| formula | symmetry | functional | formation energy per atom [eV atom⁻¹] |
|---|---|---|---|
| LaCo4P12 | Im-3 | DFT-PBE | -0.59 |
| Sc3YIn2N6 | C2/m | PET-OMAD-S (machine-learned potential) | -1.24 |